First-principles data

PtPdIn in #12, sheared by +1.8% between the [010] and [001] axes / DFT-PBEsol (remark: without LO-TO splitting) / maximum zone-center phonon frequency (no LO-TO splitting): 192 1/cm
CoRu$_3$Ni$_4$ in #123, at the lattice parameters of CoPt$_3$Ni$_4$ / DFT (r2SCAN) (remark: doubtful) / wavenumber of the lowest-lying optical phonon at the Brillouin zone centre (negative if imaginary): 81.13 1/cm
GaAlAsSb in #156 / DFT-PBEsol / average volume per atom: 26 Å³/atom
InAlO3 in P63/mmc / DFT-PBEsol / theoretical density: 5.767 g/cm^3 / avg. NN distance r$_{NN}$: 1.940 angstrom / unit-cell parameter a: 3.256 angstrom / c-axis lattice parameter: 11.91 angstrom / average nearest-neighbor distance at the 5-coordinate Al site: 1.881 angstrom